Crystal & Space group & Functional & Remark & Result & experimental value \\
\hline
Bi$_2$MgS$_4$ & #12 & r²SCAN & - & high-frequency dielectric constant 8.25; refractive index n 2.87; birefringence δ 0.356; normal-incidence reflectance below the band gap 0.234; electronic polarizability 28.8 Å³ per formula unit; highest polar longitudinal optical phonon frequency 347 1/cm & - \\
TiMnRhSi & #216 & HSE & - & high-frequency dielectric constant 19.4; refractive index n 4.40; birefringence δ 0.000; normal-incidence reflectance below the band gap 0.397; electronic polarizability 10.3 Å³ per formula unit & - \\
Cu$_2$B$_2$SeS$_3$ & #5 & r²SCAN & - & high-frequency dielectric constant 8.08; ionic permittivity 1.25; refractive index n 2.84; birefringence δ 0.085; normal-incidence reflectance below the band gap 0.230; electronic polarizability 19.7 Å³ per formula unit & - \\
SrHf(AsO$_4$)$_2$ & #12 & r²SCAN & has imaginary modes & high-frequency dielectric constant 3.06; refractive index n 1.75; birefringence δ 0.022; normal-incidence reflectance below the band gap 0.074; electronic polarizability 17.3 Å³ per formula unit; highest polar longitudinal optical phonon frequency 956 1/cm & - \\
ZnS & #186 & HSE & - & high-frequency dielectric constant 5.14; refractive index n 2.27; birefringence δ 0.003; normal-incidence reflectance below the band gap 0.150; electronic polarizability 5.42 Å³ per formula unit & ZnS (phase not stated): electronic permittivity = 5.13 (square of refractive index), refractive index = 2.36 (optical region); ZnS (wurtzite, P63mc): size of the birefringence = 0.004 (single crystal, at 1400 nm) \\
Nb$_2$PS$_{10}$ & #18 & HSE & - & high-frequency dielectric constant 4.98; refractive index n 2.23; birefringence δ 0.492; normal-incidence reflectance below the band gap 0.145; electronic polarizability 44.0 Å³ per formula unit & - \\
Li$_2$CaSiO$_4$ & #121 & r²SCAN & - & high-frequency dielectric constant 2.90; ionic permittivity 6.24; refractive index n 1.70; birefringence δ 0.022; normal-incidence reflectance below the band gap 0.068; electronic polarizability 7.56 Å³ per formula unit & - \\
Na5MnO4 & Pmn21 & r2SCAN+U and HSE06 & - & high-frequency dielectric constant 2.91; ionic permittivity 5.74; refractive index n 1.71; birefringence δ 0.068; normal-incidence reflectance below the band gap 0.068; electronic polarizability 12.4 Å³ per formula unit & - \\
ThV$_2$O$_7$·2H$_2$O & #2 & HSE & - & high-frequency dielectric constant 3.44; refractive index n 1.86; birefringence δ 0.087; normal-incidence reflectance below the band gap 0.090; electronic polarizability 20.3 Å³ per formula unit & - \\
Ag$_3$NiF$_6$ & #14 & HSE & - & high-frequency dielectric constant 3.46; refractive index n 1.86; birefringence δ 0.278; normal-incidence reflectance below the band gap 0.091; electronic polarizability 14.4 Å³ per formula unit & - \\
Mg$_{14}$MnFeO$_{16}$ & #47 & HSE & - & high-frequency dielectric constant 3.20; refractive index n 1.79; birefringence δ 0.020; normal-incidence reflectance below the band gap 0.080; electronic polarizability 30.7 Å³ per formula unit & - \\
Sr$_2$Cu(HSeO$_3$)$_2$(SeO$_3$)$_2$ & #2 & HSE & - & high-frequency dielectric constant 3.03; refractive index n 1.74; birefringence δ 0.158; normal-incidence reflectance below the band gap 0.073; electronic polarizability 28.9 Å³ per formula unit & - \\